Calculated properties

* reaction AlH(Cp)* → AlH* + (Cp)* on Al/Cu-terminated η2-CuAl(001) (axes b < c < a): harmonic transition-state theory on optB88-vdW//rev-vdW-DF2 (remark: the same calculation in rev-vdW-DF2 missed its lab check on barriers) base-10 logarithm of the forward reaction rate constant in s⁻¹ at 200 °C 9.2, base-10 logarithm of the forward reaction rate constant in s⁻¹ at 300 °C 9.7, base-10 logarithm of the forward reaction rate constant in s⁻¹ at 400 °C 10.1, log10(k_rev/s⁻¹) at 300 °C, per site at unit coverages 6.9
* MgAl2O4 in non-crystalline form, one Ar atom, at one cell's bottleneck, in a ring of 4 Al, 1 Mg and 5 O atoms, centred 1.12 Å from the nearest atom of the undisturbed glass, closest contact Ar to Al 2.24 Å, at the transition state: r²SCAN+rVV10 (remark: a learned potential made the glass; bonds of the glass change; a lower path may be missing) Ar Bader charge -0.07 e, maximum host-atom displacement 2.99 Å, E_strain (glass) 1.82 eV, residual strain energy after gas removal 0.79 eV
* HfSiO4 in I41/amd, interstitial K, in the lowest form on its migration path: HSE (remark: not checked against measurements) defect relaxation volume in charge state +1 at E_F = E_VBM 15.6 Å³, charge-state +1 relaxation volume, Fermi level pinned to the conduction band edge 19.5 Å³
* B1 N1 in F-43m, cubic, vacancy–C defect pair (V_B–C_N), charge 0, spin 1, about C3v symmetry, nucleus: B with 4 N at 1.56 Å, 2.89 Å from the atom with the most spin, mean of 3 alike: PBEsol on HSE06 geometries a_iso(¹¹B) -1.02 MHz, dipolar hyperfine coupling T of ¹¹B (A∥ = a_iso + 2T) 0.34 MHz, ¹¹B quadrupolar coupling constant C_Q 0.01 MHz, N↑ − N↓ in the atom's Voronoi cell -0.001 electrons